MoPt₂ (space group Immm), under an applied pressure of 4 GPa by HSE06 => mean density of states in a window of roughly ±0.2 eV centred on E_F 0.477 states/eV per atom, average band velocity magnitude at E_F 6.600 10⁵ m/s
Y3NiIn5 (space group P-62m) by r2SCAN-L => mean density of states in a window of roughly ±0.2 eV centred on E_F 0.364 states/eV per atom
KSc₂I₆ (space group P3̄1m) by rSCAN => mean density of states in a window of roughly ±0.2 eV centred on E_F 1.240 states/eV per atom
Nb₃Cu (space group Cmmm), using the V₃Cu cell parameters by PBEsol => mean density of states in a window of roughly ±0.2 eV centred on E_F 0.480 states/eV per atom, average band velocity magnitude at E_F 6.149 10⁵ m/s, isotropic shear modulus μ (Hill approximation) 135.6 GPa, polycrystalline Young's modulus (Hill) 369.0 GPa, polycrystalline Poisson's ratio ν (Hill average) 0.361, longitudinal wave velocity of the polycrystalline aggregate 7.403 km s⁻¹
PtCu (space group C2) by r2SCAN+rVV10 (remark: doubtful: the k-mesh, or the interpolation on it, may be too coarse) => mean density of states in a window of roughly ±0.2 eV centred on E_F 0.620 states/eV per atom
Mn₄Ni₅ (space group I4/mmm) by HSE06 (remark: not the ground state; doubtful) => mean density of states in a window of roughly ±0.2 eV centred on E_F 0.506 states/eV per atom
SrCoPdO6 (space group P312) by PBEsol => mean density of states in a window of roughly ±0.2 eV centred on E_F 0.554 states/eV per atom, spin polarization around the Fermi energy -57.17 %, maximum site-projected spin moment 1.173 μB
Sc₃Au₂Hg (space group P4/mmm) by BEEF-vdW => mean density of states in a window of roughly ±0.2 eV centred on E_F 0.870 states/eV per atom
BaCrSe₃ (space group Pm3̄m), using the BaMoSe₃ cell parameters by r2SCAN => mean density of states in a window of roughly ±0.2 eV centred on E_F 0.671 states/eV per atom, spin polarization around the Fermi energy 32.64 %, isotropic shear modulus μ (Hill approximation) 19.21 GPa, polycrystalline Young's modulus (Hill) 51.56 GPa, elastic stiffness constant C11 91.04 GPa, elastic stiffness constant C12 36.18 GPa
RbAmO2F2 (space group R-3m), +0.75% biaxial strain in the (11-20) plane by PBEsol (remark: doubtful) => mean density of states in a window of roughly ±0.2 eV centred on E_F 0.937 states/eV per atom, spin polarization around the Fermi energy 100 %
CoNi₃Ge₂ (space group P4mm), +1.6% equibiaxial strain in (001) by PBEsol => mean density of states in a window of roughly ±0.2 eV centred on E_F 0.716 states/eV per atom, E_strain 4.692 meV per atom, average of the two in-plane principal stresses (tension taken as positive) 3.874 GPa
AgIrCu₂Al₂ (space group Fmm2), using the RuIrCu₂Al₂ cell parameters by optB88-vdW => mean density of states in a window of roughly ±0.2 eV centred on E_F 0.321 states/eV per atom
Ag2IrCl6 (space group R-3) by optB86b-vdW => mean density of states in a window of roughly ±0.2 eV centred on E_F 0.962 states/eV per atom
Hf2RuGe2 (space group P4/mbm) by r2SCAN+SOC => mean density of states in a window of roughly ±0.2 eV centred on E_F 0.283 states/eV per atom
Hf2RuPt3Si4 (space group P-4m2), at 15 GPa by LDA => mean density of states in a window of roughly ±0.2 eV centred on E_F 0.316 states/eV per atom
Sc₄GaC₂Sb (space group P6̄m2) by PBEsol => mean density of states in a window of roughly ±0.2 eV centred on E_F 0.385 states/eV per atom, isotropic shear modulus μ (Hill approximation) 64.61 GPa, polycrystalline Young's modulus (Hill) 159.6 GPa, elastic stiffness constant C11 199.3 GPa, elastic stiffness constant C12 65.58 GPa, elastic stiffness constant C13 46.31 GPa